We ran PET-MAD-S 1.6 (machine-learned potential) on In2Al2NAs3 in P3m1 (remark: without LO-TO splitting) and found that its maximum zone-center phonon frequency (no LO-TO splitting) is 524 cm-1. We ran PET-OMat-S+D3(BJ) (machine-learned potential) on Sr2SnI6 in C2/m ((001) biaxial strain, ε = +1.5%) (remark: without LO-TO splitting) and found that its maximum zone-center phonon frequency (no LO-TO splitting) is 141 cm-1. We ran DFT-r2SCAN on Cs2LiIrCl6 in Fm-3m (remark: without LO-TO splitting) and found that its maximum zone-center phonon frequency (no LO-TO splitting) is 317 cm-1. We ran DFT (LDA) on Ta2CoAl3 in R-3m (remark: without LO-TO splitting) and found that its maximum zone-center phonon frequency (no LO-TO splitting) is 557 cm-1. We ran DFT-PBEsol on SrTiF6 in R-3m ((0001) biaxial strain, ε = -0.75%) (remark: without LO-TO splitting) and found that its maximum zone-center phonon frequency (no LO-TO splitting) is 624 cm-1. We ran DFT-PBEsol on Nb4Mo in I4/m (remark: without LO-TO splitting) and found that its maximum zone-center phonon frequency (no LO-TO splitting) is 225 cm-1. When TiTa2Mo3 in P4/mmm is calculated with DFT-r2SCAN (remark: without LO-TO splitting), the maximum zone-center phonon frequency (no LO-TO splitting) is 268 cm-1. We ran PET-OMat-S (machine-learned potential) on CaMg6In2 in P4/mmm (remark: without LO-TO splitting) and found that its maximum zone-center phonon frequency (no LO-TO splitting) is 237 cm-1. We ran DFT-PBEsol on Sr2ZnPAs in Cmc2_1 (remark: without LO-TO splitting) and found that its maximum zone-center phonon frequency (no LO-TO splitting) is 260 cm-1. We ran DFT-r2SCAN on YHg2 in P6/mmm (remark: without LO-TO splitting) and found that its maximum zone-center phonon frequency (no LO-TO splitting) is 134 cm-1. We ran SevenNet-0 (machine-learned potential) on Sn3SiGe4 in Amm2 (remark: without LO-TO splitting) and found that its maximum zone-center phonon frequency (no LO-TO splitting) is 314 cm-1. We ran rVV10 on MoSTe in C2/m (same cell size and shape as HfSTe) (remark: without LO-TO splitting) and found that its maximum zone-center phonon frequency (no LO-TO splitting) is 257 cm-1. We ran DFT-r2SCAN on ReRuRhGe in F-43m (remark: without LO-TO splitting) and found that its maximum zone-center phonon frequency (no LO-TO splitting) is 151 cm-1. We ran DFT-PBEsol on Ca3MgCu2 in P4/mmm ((100) biaxial strain, ε = +1%) (remark: without LO-TO splitting) and found that its maximum zone-center phonon frequency (no LO-TO splitting) is 203 cm-1. When PdInNiSn2 in P3m1 is calculated with DFT-HSE06 (remark: without LO-TO splitting), the maximum zone-center phonon frequency (no LO-TO splitting) is 163 cm-1. When PdTe2 in P-3m1 (-2.25% uniaxial strain along [0001], other dimensions held) is calculated with DFT-PBEsol (remark: without LO-TO splitting), the maximum zone-center phonon frequency (no LO-TO splitting) is 188 cm-1. When InGa2AlSb4 in P3m1 is calculated with PET-MAD-S 1.6 (machine-learned potential) (remark: without LO-TO splitting), the maximum zone-center phonon frequency (no LO-TO splitting) is 316 cm-1. We ran DFT-r2SCAN on HfZrCo2Zn in Imm2 (+1.5% axial strain in the [010] direction) (remark: without LO-TO splitting) and found that its maximum zone-center phonon frequency (no LO-TO splitting) is 252 cm-1. We ran DFT-HSE06 on RhPSe in P213 (at 10 GPa) (remark: without LO-TO splitting) and found that its maximum zone-center phonon frequency (no LO-TO splitting) is 437 cm-1. When Pd2Ni in I4/mmm (+2% axial strain in the [001] direction) is calculated with EAM (force field) (remark: without LO-TO splitting), the maximum zone-center phonon frequency (no LO-TO splitting) is 223 cm-1. When ZrMoSe3Te in P3m1 (-0.5% biaxial strain in the (0001) plane) is calculated with rVV10 (remark: without LO-TO splitting), the maximum zone-center phonon frequency (no LO-TO splitting) is 308 cm-1. When Rb2KIrCl6 in I4/m is calculated with DFT-HSE06 (remark: without LO-TO splitting), the maximum zone-center phonon frequency (no LO-TO splitting) is 333 cm-1. We ran rVV10 on ZrTaS4 in Cm (remark: without LO-TO splitting) and found that its maximum zone-center phonon frequency (no LO-TO splitting) is 370 cm-1. When ZrMn2O6 in P-31m (at 7.5 GPa) is calculated with DFT-HSE06 (remark: not the ground state; without LO-TO splitting), the maximum zone-center phonon frequency (no LO-TO splitting) is 813 cm-1.